Computed values

compound; symmetry; theory; result
Li2CaHgCl6; R3; r2SCAN; "calculated direct band gap 3.39 eV; calculated band gap in the presence of spin-orbit coupling 3.30 eV"
monoclinic PbReO4F; #12; HSE06; "calculated direct band gap 4.49 eV; calculated band gap in the presence of spin-orbit coupling 4.16 eV; calculated minimum direct band gap with spin-orbit coupling 4.37 eV"
cubic Cs2TlVBr6; #225; HSE06; "calculated direct band gap 2.34 eV; calculated band gap in the presence of spin-orbit coupling 2.26 eV"
rhombohedral NaLi6TaO6; #166; r2SCAN; "calculated direct band gap 4.57 eV; calculated band gap in the presence of spin-orbit coupling 4.57 eV"